Simulation summary

r2SCAN+U gives tetragonal La2NiO4 [I4/mmm] an electron occupation of the 2p subshell per oxygen atom of 4.9 and a band center ε_2p − E_VBM of occupied O states of -2.95 eV. r2SCAN+U gives orthorhombic Pb2NiNpO8 [Cmmm] an electron occupation of the 6s subshell per lead atom of 0.9, a band center ε_6s − E_VBM of occupied Pb states of -7.14 eV, an electron occupation of the 6p subshell per lead atom of 0.8, a band center ε_6p − E_VBM of occupied Pb states of -3.58 eV, an electron occupation of the 3d subshell per nickel atom of 8.2 and a band center ε_3d − E_VBM of occupied Ni states of -2.49 eV. r2SCAN+rVV10 gives CsTlMgBr4 [P21/m] an electron occupation of the 5p subshell per cesium atom of 6.0, a band center ε_5p − E_VBM of occupied Cs states of -6.85 eV, an electron occupation of the 6s subshell per thallium atom of 2.0, a band center ε_6s − E_VBM of occupied Tl states of -3.37 eV, an electron occupation of the 6p subshell per thallium atom of 0.8 and an electron occupation of the 4p subshell per bromine atom of 5.6. r²SCAN predicts that monoclinic Mg3Ga3Al [C2/m] has an electron occupation of the 4s subshell per gallium atom of 1.3, a centre of gravity of the occupied Ga 4s states with respect to the Fermi energy of -6.49 eV, an electron occupation of the 4p subshell per gallium atom of 2.9, a centre of gravity of the occupied Ga 4p states with respect to the Fermi energy of -2.95 eV, an electron occupation of the 3p subshell per aluminum atom of 2.3 and a centre of gravity of the occupied Al 3p states with respect to the Fermi energy of -4.09 eV. r²SCAN predicts that rhombohedral TbOF has an electron occupation of the 5d subshell per terbium atom of 1.1, a band center ε_5d − E_VBM of occupied Tb states of -2.52 eV, an electron occupation of the 2p subshell per oxygen atom of 4.9, a band center ε_2p − E_VBM of occupied O states of -1.15 eV, an electron occupation of the 2p subshell per fluorine atom of 5.6 and a band center ε_2p − E_VBM of occupied F states of -3.97 eV. r²SCAN gives LaZn2Ga [Amm2] an electron occupation of the 5d subshell per lanthanum atom of 2.7, a centre of gravity of the occupied La 5d states with respect to the Fermi energy of -2.32 eV, an electron occupation of the 4f subshell per lanthanum atom of 0.2, a centre of gravity of the occupied La 4f states with respect to the Fermi energy of -1.50 eV, an electron occupation of the 3d subshell per zinc atom of 9.9 and a centre of gravity of the occupied Zn 3d states with respect to the Fermi energy of -7.46 eV. r2SCAN+rVV10 predicts that orthorhombic Ba2BiAlSe5 [Cmc21] has an electron occupation of the 4p subshell per selenium atom of 4.9 and a band center ε_4p − E_VBM of occupied Se states of -1.68 eV. r²SCAN gives CaRu2Zn3 [P6/mmm] an electron occupation of the 4d subshell per ruthenium atom of 8.0, a centre of gravity of the occupied Ru 4d states with respect to the Fermi energy of -1.81 eV, an electron occupation of the 3d subshell per zinc atom of 10 and a centre of gravity of the occupied Zn 3d states with respect to the Fermi energy of -7.14 eV. r²SCAN gives orthorhombic YIrGa [Pnma] an electron occupation of the 4p subshell per gallium atom of 2.3 and a centre of gravity of the occupied Ga 4p states with respect to the Fermi energy of -2.96 eV. r²SCAN predicts that orthorhombic V3IrN [Cmcm] has an electron occupation of the 3d subshell per vanadium atom of 3.8, a centre of gravity of the occupied V 3d states with respect to the Fermi energy of -2.39 eV, an electron occupation of the 5d subshell per iridium atom of 7.9, a centre of gravity of the occupied Ir 5d states with respect to the Fermi energy of -3.72 eV, an electron occupation of the 2p subshell per nitrogen atom of 4.1 and a centre of gravity of the occupied N 2p states with respect to the Fermi energy of -6.43 eV. r²SCAN gives CaIrZnSi2 [I-4m2] an electron occupation of the 5d subshell per iridium atom of 8.3, a centre of gravity of the occupied Ir 5d states with respect to the Fermi energy of -3.18 eV, an electron occupation of the 3d subshell per zinc atom of 9.9, a centre of gravity of the occupied Zn 3d states with respect to the Fermi energy of -7.96 eV, an electron occupation of the 3p subshell per silicon atom of 3.4 and a centre of gravity of the occupied Si 3p states with respect to the Fermi energy of -3.79 eV. r2SCAN+U predicts that rhombohedral Ni2InSbO6 [R3] has an electron occupation of the 3d subshell per nickel atom of 8.2, a band center ε_3d − E_VBM of occupied Ni states of -2.41 eV, an electron occupation of the 5s subshell per indium atom of 0.5, a band center ε_5s − E_VBM of occupied In states of -5.42 eV, an electron occupation of the 5p subshell per indium atom of 0.7 and a band center ε_5p − E_VBM of occupied In states of -4.08 eV.